Task: estimate the LDA on r²SCAN+rVV10 geometries result for a free-standing TiO₂(101) thin film (rutile, P42/mnm, 6 cation layers) (2×1 slab model with a 50 Å² cross section, 1 H₂O added to each of its two faces) (remark: not checked against measurements; these methods wrongly put other TiO2 phases below rutile).
Answer: E − E(bulk P42/mnm rutile + free H₂O) at 0 K 205.9 meV per cation